DFT results

Fe2Al(0001) surface in #164, 12.7 Å film
functional: PBEsol
remark: doubtful
magnetocrystalline anisotropy energy per unit film area (positive for an easy axis): -0.769 mJ/m²

Fe2Co3 in R-3m, (0001) surface, 8.1 Å film
functional: PBEsol
remark: doubtful
magnetocrystalline anisotropy energy per unit film area (positive for an easy axis): 1.005 mJ/m²